Calculations on an O atom (bonded to 1 In and 2 Ga; to 3 Ga without the defect; 2.56 Å from the defect) at interstitial H (charge -1; as H on metal; nearest metals Ga at 1.5 Å, Zn at 2.3 Å, Ga at 2.5 Å, Ga at 2.9 Å and Zn at 3.0 Å) in amorphous InGaZnO4 with HSE06 on r2SCAN geometries (remark: such values missed their lab check; a learned potential made the glass; the structure isn't a minimum in HSE06; usually not the lowest form at this charge) yield a quadrupole coupling C_Q of ¹⁷O of 5.70 MHz.